r²SCAN gives NiGa on Cd2SeTe(001) an interfacial energy γ of 1.05 J/m².

r²SCAN predicts that CuTe on β-Ga2O3(001) has an interfacial energy γ of 1.52 J/m².

r²SCAN gives ScIr2 on 6H-SiC(000-1) an interfacial energy γ of 0.90 J/m².

r²SCAN gives TaMoN on BeTe(001) an interfacial energy γ of 0.24 J/m².

r²SCAN gives Ru on InAlAs2(110) an interfacial energy γ of 1.10 J/m².

r²SCAN gives W on ZnSe(110) an interfacial energy γ of 2.21 J/m².

r²SCAN predicts that Ti on AlAs(110) has an interfacial energy γ of -0.19 J/m².

r²SCAN gives LaIr5 on 6H-SiC(000-1) an interfacial energy γ of -0.42 J/m².

r²SCAN gives YIr on H-terminated diamond(100) an interfacial energy γ of 1.33 J/m².

r²SCAN predicts that GdSi2 on Si(100), with segregated La has an interfacial energy γ of 0.34 J/m².

r²SCAN predicts that ScGa2 on InGaAs2(001) has an interfacial energy γ of 0.29 J/m².

r²SCAN gives NiZn on β-Ga2O3(-201) an interfacial energy γ of 1.60 J/m².

r²SCAN gives C49-TiSi2 on 6H-SiC(0001) an interfacial energy γ of 1.53 J/m².

r²SCAN predicts that Ni2Si on CdZnTe2(110) has an interfacial energy γ of 1.41 J/m².

r²SCAN gives Dy on CdTe(110) an interfacial energy γ of -2.11 J/m².

r²SCAN predicts that CoSn2 on 3C-SiC(100) has an interfacial energy γ of 1.69 J/m².

r²SCAN gives PdSi on Si(110), with segregated Ge an interfacial energy γ of 0.98 J/m².

r²SCAN gives Os on N-terminated diamond(100) an interfacial energy γ of 4.52 J/m².

r²SCAN gives CaAg on 6H-SiC(000-1) an interfacial energy γ of 1.46 J/m².

r²SCAN gives Sn on InAlP2(110) an interfacial energy γ of 0.54 J/m².

r²SCAN gives LaTe on 4H-SiC(000-1) an interfacial energy γ of 2.01 J/m².

r²SCAN predicts that ScCu on 6H-SiC(0001) has an interfacial energy γ of 0.97 J/m².

r²SCAN gives Nb3Ga on SiGe(110) an interfacial energy γ of 0.30 J/m².

r²SCAN predicts that YSi on Si(111), with segregated W has an interfacial energy γ of 0.91 J/m².